DFT results

PBEsol on HSE06 geometries predicts that a defect pair of vanadium incorporated on the Si sublattice and a H interstitial defect in 4H-SiC (4H polytype, charge -2, spin 1, on the quasi-cubic site of Si, about Cs symmetry, nucleus: V with 1 H at 1.70 Å and 4 C at 2.05 to 2.10 Å, part of the defect and with the most spin) has an atomic spin population (Voronoi partitioning) of 1.622 electrons.

PBEsol on HSE06 geometries gives a defect pair of an Au substitutional and a vanadium interstitial defect in Si (charge -1, spin 3/2, about C3v symmetry, nucleus: Si with 4 Si at 2.32 to 2.36 Å, 4.81 Å from the atom with the most spin, mean of 3 alike) (remark: sensitive to the k-mesh) an atomic spin population (Voronoi partitioning) of 0.027 electrons.

HSE06 gives W on Hf's site next to Y on Hf's site in monoclinic HfO2 (P21/c) (charge 0, spin 1/2, about C1 symmetry, nucleus: W with 7 O at 1.92 to 2.22 Å, part of the defect and with the most spin) an atomic spin population (Voronoi partitioning) of 0.757 electrons, an atomic s spin population ρs (PAW sphere) of 0.041 electrons, a site-projected net spin of p character (PAW sphere) of 0.003 electrons, a d-projected spin magnetization within the atom's PAW sphere of 0.736 electrons and a Nf↑ − Nf↓ in the atom's PAW sphere of 0.001 electrons.